First-principles data

At the transition-state theory on rev-vdW-DF2//r2SCAN+rVV10 level, the etch step (*Ge)2(*GeI)GeI + HCl(g) → (*Ge)2GeICl + *GeHI (HCl breaking the Ge-Ge dimer bond) on iodine-passivated Ge(100)-2×1 surface with one iodine atom on each dimer atom (1.28 nm² slab model) (remark: r2SCAN+rVV10 missed its lab check on barriers) shows a log10 of the forward rate per vacant site (s⁻¹) from the gas at a reactant partial pressure of 1 Torr and 25 °C of -25.7, a log10 of the forward rate per vacant site (s⁻¹) from the gas at a reactant partial pressure of 1 Torr and 250 °C of -13.6, a log10 of the forward rate per vacant site (s⁻¹) from the gas at a reactant partial pressure of 1 Torr and 600 °C of -6.9, a log10 k (k in s⁻¹, reaction from the adsorbed state, 25 °C) of -20.1 and a log10 k (k in s⁻¹, reaction from the adsorbed state, 250 °C) of -6.9.
According to transition-state theory on r2SCAN+rVV10, the reaction Y-O-H* + GaMe3 → Y-O-GaMe2* + CH4 (next cycle's ligand exchange; following O-H* + YCp3 → O-Y(C5H5)2* + CpH and then O-Y(C5H5)2* + H2O → O-Y(C5H5)(OH)* + CpH and then O-Y(C5H5)(OH)* + H2O → O-Y(OH)2* + CpH; the grafted Y is bonded to three O and one OH of the surface) on α-cristobalite SiO2(101) slab with 4.9 single Si–OH groups per square nanometer of surface (lateral cell size 1.63 nm²) (remark: this method missed its lab check on barriers; a surface group had already gained or lost an atom, unlike in the equation; the starting fragment isn't quite the equation's) has a log10 of the gas-surface reaction rate per available site (s⁻¹) at a reactant partial pressure of 1 Torr and 300 °C of 1.2, a log10 of the gas-surface reaction rate per available site (s⁻¹) at a reactant partial pressure of 1 Torr and 400 °C of 1.0, a base-10 logarithm of the forward reaction rate constant (s⁻¹) from the adsorbed complex at 100 °C of -4.0, a base-10 logarithm of the forward reaction rate constant (s⁻¹) from the adsorbed complex at 200 °C of -0.3, a base-10 logarithm of the forward reaction rate constant (s⁻¹) from the adsorbed complex at 300 °C of 2.1 and a base-10 logarithm of the forward reaction rate constant (s⁻¹) from the adsorbed complex at 400 °C of 3.8.